{"formula": "α-CaF2", "case": "Va(F)–Va(F), ground-state structure at each charge state q", "xc": "DD-r2SCAN", "remark": "the supercell may bias an open shell's anisotropy; not checked against measurements", "minimum dE_f/dε over defect orientations for biaxial tensile strain in the (001) plane, q = +1, EF at the VBM [meV/%]": -21, "largest (most positive) strain derivative of the formation energy among defect orientations, (001) biaxial tension, charge state +1, Fermi level at the valence band maximum [meV/%]": -15, "dE_f/dε for uniaxial stress ∥ [110] (ε > 0 in tension, q = +1, EF = E_VBM, min. over orientations) [meV/%]": -10, "max ∂E_form/∂ε for [110] uniaxial stress, tension positive, maximum taken over orientations, charge state q = +1, εF = VBM [meV/%]": -2}